Calculated properties

formula; space group; functional; ΔH_f [eV per atom]
Ca₂CdSi; Fm3̄m; PBEsol; -0.4